| compound | space group | system | method | remark | result |
|---|---|---|---|---|---|
| loss of one H atom from adsorbed CH2NH2 to the Al/Rh-terminated RhAl(110) surface, leaving CHNH2* and H* | - | - | harmonic transition-state theory on r²SCAN+rVV10//rev-vdW-DF2 | the same calculation in rev-vdW-DF2 missed its lab check on barriers | log10 of the forward rate coefficient in s⁻¹ at 200 °C 7.9; log10 of the forward rate coefficient in s⁻¹ at 300 °C 8.7; log10 of the forward rate coefficient in s⁻¹ at 400 °C 9.3; common logarithm of the rate constant of the back reaction in s⁻¹ per site, at 300 °C and unit coverages 6.8 |
| dissociation of adsorbed SiH2N(CH3)2 into adsorbed SiHN(CH3)2 and adsorbed H on the Ru/Si-terminated (110) surface of CsCl-type RuSi | - | - | rev-vdW-DF2 | this method missed its lab check | activation energy from the adsorbed reactant 0.48 eV |
| hexagonal Sn3Ba | P63/mmc | r²SCAN geometry | DFT-PBEsol | - | product of bulk resistivity and electron mean free path for current along a, with constant mean free path 47.2 ×10⁻¹⁶ Ω m²; resistivity–mean free path product for transport along c, constant-λ approximation 8.58 ×10⁻¹⁶ Ω m²; ratio λ/⟨σ⟩ of mean free path to direction-averaged conductivity (constant λ) 18.9 ×10⁻¹⁶ Ω m² |
| amorphous Ga-Zn oxide (Ga:Zn = 1:2) | - | O atom (bonded to 1 Ga and 2 Zn; 3.52 Å from the defect) at interstitial H (charge +1; as a hydroxyl; nearest metals Zn at 2.5 Å, Zn at 2.7 Å, Zn at 2.8 Å, Ga at 2.8 Å and Ga at 3.1 Å) | LAK on r²SCAN geometries | such values missed their lab check; a learned potential made the glass; includes a lasting rearrangement of the glass | nuclear quadrupole coupling constant C_Q of ¹⁷O 4.34 MHz |
| Ir_3 on Si(100)-(2×1) fully terminated by F at one F per dimer atom | - | lowest-energy configuration found, surface reaction allowed | r²SCAN+rVV10 | this method missed its lab check; may include a change of the surface itself; an atom lies within the surface; it reacts with the surface, and a lower structure may well be missing | E/atom above the bulk metal 0.47 eV; per-atom atomisation energy of the adsorbed cluster into gas-phase atoms, leaving the clean slab 7.10 eV |
| a-InGaZnO4 (cooling rate 270 K/ps) | - | O atom (bonded to 2 In and 1 Ga; 2.75 Å from the defect) at interstitial H (charge -1; as H on metal; nearest metals Ga at 1.7 Å, In at 2.0 Å, In at 2.7 Å, Ga at 3.1 Å and Ga at 3.1 Å) | HSE06 on r²SCAN geometries | such values missed their lab check; a learned potential made the glass; usually not the lowest form at this charge | nuclear quadrupole coupling constant C_Q of ¹⁷O 5.06 MHz |
| hexagonal La2O3 | P-3m1 | O vacancy (VO), charge +1, spin 1/2, on the O site with 6 La at a mean 2.73 Å, about D3d symmetry, nucleus: O with 4 La at 2.30 to 2.45 Å, 2.3 Å from the atom with the most spin, mean of 6 alike | r²SCAN on HSE06 geometries | - | C_Q(¹⁷O) -0.45 MHz; net spin within the atom's Voronoi cell 0.005 electrons |
| bare InP (001) slab with a mixed-dimer 2×4 reconstruction | - | reaction H2S(g) → SH* + H* (dissociative adsorption; SH goes to the In atom and H to the P atom) at the two atoms of one dimer (bare In and bare P), 2.77 nm² supercell | rev-vdW-DF2//r²SCAN+rVV10 | not checked against measurements | adsorption energy of the reactant before it reacts (negative values mean binding) -0.46 eV; energy of the product relative to the separated reactants -0.98 eV |
| titanium-doped ZrO2 in the polar Pca2_1 phase, Ti on 12.5% of cation sites | - | (111) film, +2% biaxial strain, one Zr28Ti4O64 SQS | DFT (LDA) | not checked against measurements | average clamped static dielectric constant 35.7; static dielectric constant normal to the film at fixed strain 33.7; ε_∞ (mean) 5.72; low-frequency dielectric constant along [100], the long axis, at constant strain 26.2; ε_22^S (static) 38.8; static dielectric constant along the polar c axis at fixed strain 42.1 |
| the gas-phase ion-pair formation e⁻ + SnCl3(OtBu) → SnCl2(OtBu)⁺ + Cl⁻ + e⁻ | - | - | B2GP-PLYP-D3(BJ)//ωB97X-D3(BJ) | not checked against measurements | thermochemical threshold E_th(0 K) 8.00 eV |
| Si0.5Ge0.5(100)-(2×1), with one H on each dimer atom | - | reaction Si-H* + Ti(OiPr)4 → Si-Ti(OiPr)3* + iPrOH (ligand exchange on a hydrogen-ended surface), 1.22 nm² cell | HSE06-D3(BJ)//r²SCAN+rVV10 | not checked against measurements; one random arrangement of the alloy | max(E_j − E_i) over all states i and later states j of the reaction path, including the desorbed state 1.12 eV |
| an adlayer of atomic F on Si-terminated Mo3Si(110) | - | 1.35 nm² cell | rev-vdW-DF2 | the surface itself rearranges; at best metastable in rev-vdW-DF2; may be far too high, as forms that rebuild the surface were set aside | φ (coverage 20.0 nm⁻²) 6.54 eV; mean Bader charge per adsorbate at 20.0 per nm² -0.82 e |
| β-Si3N4 | P63/m | Ti on Si's site next to a vacancy of N, charge 0, spin 1/2, on the N site with 3 Si at a mean 1.73 Å, about Cs symmetry, nucleus: N with 3 Si at 1.73 to 1.75 Å, 3.51 Å from the atom with the most spin, mean of 2 alike | DFT-HSE06 | - | isotropic hyperfine parameter A_iso of ¹⁴N 4.79 MHz; b(¹⁴N) in A∥ = a + 2b 1.06 MHz; ¹⁴N nuclear quadrupole coupling constant -2.39 MHz; quadrupolar asymmetry parameter η_Q 0.21; net spin within the atom's Voronoi cell 0.019 electrons; s contribution to the site's PAW-sphere spin magnetisation 0.002 electrons |
| an α-In2Se3-type monolayer of In2Se3 | - | at +1% biaxial strain, relaxed from a polar start, fourfold metal below and sixfold above | DFT-r2SCAN | not checked against measurements | valence band edge E_v relative to the vacuum above the top surface -6.762 eV; E_C − E_vac,top -5.611 eV |
| bare (001) surface of C54-TiSi2 | - | C atom (bonded to 3 C, and to Ti of the surface) of intact adsorbed Pt(MeCp)Me3, adsorption density 0.64 nm⁻² | RPBE ΔSCF on r²SCAN+rVV10 geometries | not checked against measurements; the thin slab distorts; the surface is metastable, as it has a lower form; partly dissociated, with a bond stretched by over 18%; at best metastable, as a reacted form is lower | core-level C 1s binding-energy shift (relative to C bonded to 3 C and Pt in gaseous Pt(MeCp)Me3, after adding the adsorbate-free surface's work function) -2.49 eV |
| reaction Rh(acac)(CO)2* → Rh(CH3C(O)CHC(CH2)O)(CO)2* + H* on Rh(111) precovered with 10.2 Si per nm² | - | 1.57 nm² cell, acac: acetylacetonate | rev-vdW-DF2 | - | TS C···H distance (bond cleavage) 1.74 angstrom; magnitude of the TS imaginary frequency with the slab atoms held fixed 657 1/cm; Bader charge on the adsorbate in the transition state (net) -1.69 e; E_ZPE(TS) − E_ZPE(IS) -0.16 eV |
| bare W(110) slab | - | reaction Hf(NMe2)4 → C8H23HfN4* + H* (by C-H scission; Hf(NMe2)4 = tetrakis(dimethylamido)hafnium) at a full inhibitor layer of methoxytrimethylsilane (bound by SiMe3(OMe) → SiC4H11O* + ½ H2; 2.7 per nm²), surface cell area 1.48 nm² | r²SCAN+rVV10 | an unconfirmed saddle | net Bader charge of the reacting W atom at the TS 0.11 e; net Bader charge of the reacting C atom at the TS 0.54 e; net Bader charge of the reacting H atom at the TS -0.32 e |
| gas-phase ion-pair formation e⁻ + Ti(iPr)Cl3 → Ti(iPr)Cl2⁺ + Cl⁻ + e⁻ | - | - | B2GP-PLYP-D3(BJ)//ωB97X-D3(BJ) | not checked against measurements | thermochemical threshold E_th(0 K) 8.21 eV |
| pair of neutral Mo and Cs atoms in vacuum | - | putative electronic ground state | scalar-relativistic r²SCAN | - | energy spacing of the two most stable electronic configurations identified at an interatomic distance of 2 Å 0.19 eV; energy spacing of the two most stable electronic configurations identified at an interatomic distance of 2.2 Å 0.27 eV; energy spacing of the two most stable electronic configurations identified at an interatomic distance of 2.4 Å 0.28 eV; energy spacing of the two most stable electronic configurations identified at an interatomic distance of 2.6 Å 0.42 eV; energy spacing of the two most stable electronic configurations identified at an interatomic distance of 2.8 Å 0.66 eV; energy spacing of the two most stable electronic configurations identified at an interatomic distance of 3 Å 0.63 eV |
| Mo(110)-(2×1)-O (θ = 1/2, 3-fold hollow sites) | - | surface Mo atom (bonded to O and 10 Mo, and to Cl of the adsorbate; 1.1 Å below the adsorbate-free surface's top heavy atom) beside reacted HCl (split into Cl (on Mo) and H (on Mo)), adsorption density 0.89 nm⁻² | r²SCAN ΔSCF on r²SCAN+rVV10 geometries | other products may be lower | E_B(Mo 3d5/2) (E_F = 0, calibrated to one experimental line) 228.11 eV; Mo 3d5/2 binding energy shift relative to the substrate peak 0.22 eV; Mo 3d5/2 XPS shift due to initial-state effects, measured from the substrate's own peak 0.36 eV; final-state component of the Mo 3d5/2 CLS (referenced to the substrate line) -0.14 eV |
| vacancy of Mo beside O on S's site in free-standing monolayer 2H-MoS2 | - | - | DFT-HSE06 | the spin is unsure; may be a broken-symmetry spin state; such sites, shapes and spins missed their lab check | net spin magnetic moment (q = 0) 0.0 μ_B |
| antipolar Pbca phase of HfO2 with uncompensated oxygen vacancies at 3.12% of the oxygen sites | - | lattice-matched to the (001) plane of the polar phase at 0% biaxial strain, in its own lowest-energy orientation, Hf32O62 supercell | DFT (LDA) | not checked against measurements | energy relative to the polar orthorhombic Pca2_1 film -20.1 meV per formula unit |
| the gas-phase reaction WO2(OMe)2 → WO2(OMe) + OMe | - | - | a collision-limit estimate on CCSD(T)//PBE0-D3(BJ) | not checked against measurements | upper bound on log10(k∞/s⁻¹) at 200 °C -29.9; upper bound on log10(k∞/s⁻¹) at 300 °C -21.3; upper bound on log10(k∞/s⁻¹) at 400 °C -15.3 |
| clean Ge(001) 2×1 | - | reaction C (adatom) + Ge (top layer) → C (top layer) + Ge (adatom) (an adatom's exchange into the top layer), 2.56 nm² supercell | HSE06-D3(BJ)//r²SCAN+rVV10 | not checked against measurements; its electronic state is in doubt | activation energy from an intermediate 0.29 eV; reverse barrier from an intermediate 0.83 eV; overall energy barrier (largest rise from any state to a later one) 0.29 eV |